{"compound": "ordered Sr₂PCl₀.₅Br₀.₅", "space_group": "No. 10", "method": "PET-OMAD-S (machine-learned potential)", "bulk elastic modulus [GPa]": 31}
{"compound": "Pb5CdS6", "space_group": "P-3m1", "method": "DFT (LDA)", "remark": "doubtful", "electron effective mass m* [m_e]": 0.24}
{"compound": "CaZnSn", "space_group": "Pnma", "system": "(001) surface, 7.9 Å film", "method": "DFT (r2SCAN)", "γ_surf [J/m2]": 0.89}
{"compound": "Sc₄As₃Se", "space_group": "No. 221", "method": "DFT (LDA)", "E_f [eV per atom]": -1.57}
{"compound": "In2Se", "system": "(001) film, about 9 Å thick, with Li for the outermost In", "method": "DFT (r2SCAN)", "electron work function [eV]": 2.49}
{"compound": "TaMoCo₃Al₇", "space_group": "No. 1", "method": "hybrid DFT (HSE06)", "DOS near E_F (about ±0.4 eV) [states/eV per atom]": 0.408}
{"compound": "Sc₂VAsO₈", "space_group": "No. 119", "method": "DSH", "lowest photon energy hν with α ≥ 10 μm⁻¹ [eV]": 6.608, "power reflection coefficient at 589 nm [%]": 10.15, "real refractive index (589 nm)": 1.935, "extinction coefficient κ (λ = 589 nm)": 0.000, "real refractive index (193 nm)": 2.544, "extinction coefficient κ (λ = 193 nm)": 0.060}
{"compound": "LaY₅N₆", "space_group": "No. 12", "system": "gadolinium atom occupying a lanthanum lattice site (Gd_La), 1 in 4", "method": "DFT (r2SCAN)", "net spin magnetisation per cell [μ_B]": 7, "highest spin magnetic moment among all atomic sites [μ_B]": 6.957}